Computed values

Crystal; Symmetry; Theory; Result
rhombohedral Gd2H4Te; R-3m, No. 166; r2SCAN; CBM effective mass 1.90 m₀
triclinic SrAg2InF8; P-1, No. 2; r2SCAN; average volume per atom 14.2 Å^3/atom
monoclinic Li2MnIrO6; C2, No. 5; r2SCAN+U; "energy above hull (E_hull) 75 meV per atom; volumetric mass density 5.72 g cm⁻³; formation energy with SOC -1.576 eV/atom"
orthorhombic RbCuMgS2; Cmme, No. 67; r2SCAN+rVV10; formation energy per atom -1.19 eV/atom
tetragonal SrTa2Ir2; I4/mmm, No. 139; r2SCAN; bulk modulus 142 GPa
rhombohedral ZnSn3Sb4; R3m, No. 160; r2SCAN+rVV10; volumetric mass density 5.34 g cm⁻³
orthorhombic Cu9Ag; Cmmm, No. 65; r2SCAN; "3d orbital population per Cu atom (occupied states) 9.8; normalized first moment of the occupied Cu 3d projected density of states about EF -2.94 eV; 4d orbital population per Ag atom (occupied states) 9.8; normalized first moment of the occupied Ag 4d projected density of states about EF -5.48 eV"
CaLaY2Sb4; P2/m; r2SCAN+rVV10; "reflection dip wavelength λ_dip 460 nm; minimum reflectance of the dip 28 %"
gamma′-Cu3Al; -; r2SCAN; "electric field gradient (EFG) Vzz at aluminum nuclei -0.17 ×10²¹ V/m²; asymmetry parameter η of the Al EFG tensor 0.02; magnitude of the Al quadrupole coupling constant 0.600 MHz; Al NQR frequency ν_NQR (highest line) 0.180 MHz"
monoclinic WMo4Al; C2/m, No. 12; r2SCAN; average volume per atom 15.5 Å^3/atom
monoclinic NaSeO2Cl; P21/m, No. 11; r2SCAN; formation energy per atom -1.20 eV/atom
trigonal SrNiTeO6; P312, No. 149; r2SCAN+U; energy separation between the two highest valence bands 0.02 eV